Calculated properties

Ir2CdGa in P4/mmm, No. 123 by hybrid DFT (HSE06) -> formation energy -0.3 eV per atom
BaSr3Cu2O4Se2 in I4mm by SevenNet-0 (machine-learned potential) -> formation energy -1.8 eV per atom
BeSiB in F-43m, No. 216 by SevenNet-l3i5 (machine-learned potential) -> formation energy 0.1 eV per atom
Pb2SnZnS4 in Pm, No. 6 by MS2 -> formation energy -0.5 eV per atom
CsBiS2 in R3m by optB88-vdW -> formation energy -1.1 eV per atom
Ca3Mg2Cu2As4 in P-3m1, No. 164 by DFT (r2SCAN) -> formation energy -1.0 eV per atom
KNaLiP in R3m, No. 160 by DFT (r2SCAN) -> formation energy -0.5 eV per atom
ordered InAs0.5Sb0.5 in Pmm2, No. 25 by DFT (PBEsol) -> formation energy -0.1 eV per atom
YAuZn2Ga in I-4m2, No. 119 by DFT (PBEsol) -> formation energy -0.5 eV per atom
KGaGe in P63/mmc by DFT (r2SCAN) -> formation energy -0.3 eV per atom
In2GaSb3 in I-4m2, No. 119 by PET-OMat-S (machine-learned potential) -> formation energy -0.1 eV per atom
Zr2Pt2GaBi in I-42d by DFT (r2SCAN) -> formation energy -1.0 eV per atom